First-principles data

TaIr5 [Cmmm], (010) surface, 5.8 Å film by vdW-DF-cx -> work function 5.25 eV
orthorhombic calcium zirconium trioxide, Rh_Ca, 1 in 8 by HISS -> theoretical gap between filled and empty levels 4.300 eV, net spin moment of the cell 3 μB, largest spin moment on one atom 2.287 μB
BaAuGe [P-6m2], (11-20) surface, 11.1 Å film by HSE06 hybrid DFT -> density of states within about 0.2 eV of the Fermi level 0.594 states/eV per atom
monoclinic TiWSi4 [C2/m, No. 12] by DFT-LDA -> density of states within about 0.4 eV of the Fermi level 0.442 states/eV per atom
monoclinic calcium pyrotantalate (Ca2Ta2O7) [C2/m, No. 12], Mo_Ta, 1 in 6 by HLE17 -> net spin moment of the cell 1 μB, largest spin moment on one atom 0.846 μB
InAlBSb3 [Cm], (010) surface, 6.2 Å film by DFT-LDA -> ionization energy 4.97 eV
orthorhombic Fe2CoNi3(010) [Cmmm, No. 65], 10.4 Å film by PBEsol+DMFT -> largest lasting moment of a d shell in the paramagnet 2.758 μB, largest instantaneous moment of a d shell 2.899 μB
tetragonal BaTa4O6 [P4/mmm, No. 123], Sr_Ba, 1 in 4 by r2SCAN meta-GGA -> substitution energy 0.23 eV
monoclinic Cs2SnZn2Te4(010) [C2/m, No. 12], 4.5 Å film by HSE06 hybrid DFT -> theoretical band gap 2.02 eV
tetragonal In5Sn3 [P4/mmm, No. 123], V_In^{×} (site 1 of 3), 32-atom cell by r2SCAN meta-GGA -> mean outward shift of the defect site's first shell of neighbours -0.130 Å, largest shift of a host atom 0.395 Å
vanadium(II) oxide (VO), (11-20)-oriented film, about 9 Å thick by DFT-LDA -> work function 3.64 eV
trigonal ZrSnS2Se2 [P-3m1, No. 164], Sb_Sn, 1 in 4 by PET-OMat-S+D3(BJ) (machine-learned potential) -> substitution energy 1.00 eV
tetragonal Ca5Mg4Y(101) [P4/mmm, No. 123], 7.6 Å film by HSE06 hybrid DFT -> theoretical band gap 0.00 eV
W2AlInO8 [Pmmm] by GGA-PBEsol -> formation energy -2.05 eV per atom
rhombohedral MgCo4Ga3 [R-3m, No. 166], Si_Ga (8-fold site), 1 in 12 by DFT-LDA -> density of states within about 0.4 eV of the Fermi level 0.520 states/eV per atom
monoclinic Sr2PtI [P21/m, No. 11], V_Sr^{×} (7-fold site), 32-atom cell by HSE03 -> density of states within about 0.4 eV of the Fermi level 0.313 states/eV per atom
rhombohedral Ti2InS [R3m, No. 160], O_i^{×}, 28-atom cell by r2SCAN meta-GGA -> largest shift of a host atom 0.210 Å
Mn16SiGe [C2/m] by r2SCAN meta-GGA -> volume 10.7 Å³ per atom
monoclinic Mg2CdHg4Te7 [Cm, No. 8], Se_Te (site 5 of 7), 1 in 21 by HSEsol -> theoretical widest gap near the Fermi level 0.485 eV, theoretical gap between filled and empty levels 0.485 eV
hexagonal ordered Hf0.5Zr0.5N [P-6m2, No. 187], Nb_Hf, 1 in 9 by r2SCAN+D3(BJ) -> density of states within about 0.4 eV of the Fermi level 0.257 states/eV per atom
tetragonal K4InBr5(001) [I4/m, No. 87], 13.1 Å film by r2SCAN+D4 -> theoretical smallest direct gap 3.934 eV
CaYPd6 [P-6m2], neutral H interstitial, 24-atom cell by HSE06 hybrid DFT -> density of states within about 0.4 eV of the Fermi level 0.256 states/eV per atom
SrMg3SnN4 [Cm], neutral Mg vacancy (site 3 of 3), 27-atom cell by r2SCAN meta-GGA -> mean outward shift of the defect site's first shell of neighbours 0.188 Å, largest shift of a host atom 0.328 Å
Rb2MgMnF6 [Fm-3m] by r2SCAN meta-GGA -> largest spin moment on one atom 4.446 μB